First-principles data

r2SCAN with independent particles and HSE06's gap, at 589 nm run on witherite (barium carbonate) (No. 62), gap: HSE06, wavelength: 589, thickness: 500 finished: refractive index n at 589 nm (below the direct band gap) = 1.66, birefringence at 589 nm (if below the direct band gap) = 0.153
r2SCAN+U with independent particles and r2SCAN+U's gap, at 589 nm run on Ca12Fe8Zr7TiSi4O48 (P-1), gap: own, wavelength: 589, thickness: 500 finished: refractive index n at 589 nm (below the direct band gap) = 2.09, birefringence at 589 nm (if below the direct band gap) = 0.023
r2SCAN with independent particles and HSE06's gap, at 589 nm run on Ni2GeO4 (Fd-3m), gap: HSE06, wavelength: 589, thickness: 500 finished: refractive index n at 589 nm (below the direct band gap) = 2.09, birefringence at 589 nm (if below the direct band gap) = 0.016
r2SCAN with independent particles and HSE06's gap, at 589 nm run on Zn2BaO3 (No. 71), gap: HSE06, wavelength: 589, thickness: 500 finished: refractive index n at 589 nm (below the direct band gap) = 2.05, birefringence at 589 nm (if below the direct band gap) = 0.011
r2SCAN with independent particles and G0W0's gap, at 589 nm run on barium indium oxide (Ba2In2O5) (No. 46), gap: G0W0, wavelength: 589, thickness: 500 finished: refractive index n at 589 nm (below the direct band gap) = 2.01, birefringence at 589 nm (if below the direct band gap) = 0.086
r2SCAN with independent particles and G0W0's gap, at 589 nm run on La2NBr2F (Ibam), gap: G0W0, wavelength: 589, thickness: 500 finished: refractive index n at 589 nm (below the direct band gap) = 2.08, birefringence at 589 nm (if below the direct band gap) = 0.061
r2SCAN with independent particles and G0W0's gap, at 589 nm run on Zn4Se3S (P-43m), gap: G0W0, wavelength: 589, thickness: 500 finished: refractive index n at 589 nm (below the direct band gap) = 2.49, birefringence at 589 nm (if below the direct band gap) = 0.000